[AM05] Sc3Pd2Al4 [P-6]: density of states within about 0.2 eV of the Fermi energy = 0.379 states/eV per atom
[DFT-r2SCAN] Mo5Nb2 [C2/m]: density of states within about 0.2 eV of the Fermi energy = 0.511 states/eV per atom, polycrystalline shear modulus in the Voigt-Reuss-Hill approximation = 105.3 GPa, Young's modulus E in the Hill approximation = 276.3 GPa, Poisson's ratio (Hill) = 0.311, polycrystalline P-wave velocity = 6.290 km s⁻¹, aggregate shear-wave velocity V_S = 3.292 km s⁻¹
[DFT-r2SCAN] FePd6Sb [P4/mmm], -1.5% biaxial strain in the (001) plane: density of states within about 0.2 eV of the Fermi energy = 0.537 states/eV per atom, spin polarization near the Fermi level = -46.81 %, highest spin magnetic moment among all atomic sites = 3.581 μB
[HISS] Zr3Ti3Ir2 [R32]: density of states within about 0.2 eV of the Fermi energy = 0.676 states/eV per atom
[DFT-PBEsol] CuCN2 [P63/mmc]: density of states within about 0.2 eV of the Fermi energy = 0.712 states/eV per atom
[r2SCAN+D3(BJ)] Ti2ZrMoC4 [C2/m]: density of states within about 0.2 eV of the Fermi energy = 0.325 states/eV per atom
[DFT-r2SCAN] V3Nb [Cmcm]: density of states within about 0.2 eV of the Fermi energy = 1.552 states/eV per atom
[optB88-vdW] Pd5Pt [C2/m]: density of states within about 0.2 eV of the Fermi energy = 2.109 states/eV per atom